First-principles data

DFT-PBE gives a (0 1 0)-oriented ordered PtGe0.5Si0.5 surface (No. 26) (6.1 Å film) a nearest-neighbor distance averaged over all atoms of 2.387 angstrom, a film thickness t from the outermost nuclear positions of 4.514 angstrom and a min. internuclear distance of 2.330 angstrom.
DFT-PBE gives a (0 1 0)-oriented ZrTiN2O surface (No. 9) (10.8 Å film) a nearest-neighbor distance averaged over all atoms of 1.969 angstrom, a film thickness t from the outermost nuclear positions of 9.663 angstrom and a min. internuclear distance of 1.853 angstrom.
DFT-PBE gives a (1 0 0)-oriented ordered Sn0.5Si0.5O2 surface (No. 82) (8.0 Å film) a nearest-neighbor distance averaged over all atoms of 1.697 angstrom, a film thickness t from the outermost nuclear positions of 5.531 angstrom and a min. internuclear distance of 1.629 angstrom.
r²SCAN+D3(BJ) predicts that a two-dimensional structure of ordered GaTe0.5Se0.5 (No. 186) (3 layers) has a nearest-neighbor distance averaged over all atoms of 2.496 angstrom, a thickness between the outermost atoms of 21.39 angstrom and a mean layer spacing of 8.279 angstrom.